ferroelectric orthorhombic HfO₂, W replacing Hf, charge -2, spin 1, about C1 symmetry, nucleus: Hf with 7 O at 2.04 to 2.30 Å and 1 W at 2.88 Å, 2.88 Å from the atom with the most spin by DD-PBE0 on HSE06 geometries (remark: this charge is never the stable one; the electron may be partly the host's own) -> spin density integrated over the atom's Voronoi cell -0.040 electrons
4H-SiC (space group P6₃mc), Ti-Be pair (Ti_Si–Be_Si), 4H polytype, charge 0, spin 1, on the hexagonal site of Si and the quasi-cubic site of Si, about Cs symmetry, nucleus: Si with 4 C at 1.86 to 1.90 Å, 1.86 Å from the atom with the most spin, mean of 2 alike by HSE06 -> spin density integrated over the atom's Voronoi cell -0.001 electrons, PAW-sphere s spin population of the atom -0.003 electrons, integrated p spin density inside the atomic PAW sphere -0.006 electrons, Nd↑ − Nd↓ in the atom's PAW sphere 0.007 electrons